{"formula": "an O vacancy with added N near the interface of amorphous SiO2 on amorphous InGaZnO4", "case": "0.8 Å into the amorphous InGaZnO4 from interface 1", "xc": "HSE06", "remark": "one site in one model; includes a wider rearrangement of the stack; not checked against measurements", "binding energy of N relative to a free N atom (positive if bound), charge state +1 before and after binding [eV]": 4.35}
{"formula": "an O vacancy with added N near the interface of amorphous Al2O3 on amorphous InGaZnO4", "case": "2.5 Å into the amorphous InGaZnO4 from interface 2", "xc": "HISS", "remark": "one site in one model; a nearby site is lower; a lower state of another sort isn't counted; a lower structure may be missing; the defect moves or rebonds away from this site; an unsure charge correction; not checked against measurements", "energy required to remove the N atom to a free atom, with the Fermi level at the VBM of amorphous InGaZnO4 [eV]": 10.98, "Eb(N) at EF = midgap of a-InGaZnO4 (vs. free N atom, Eb > 0 means bound) [eV]": 5.80}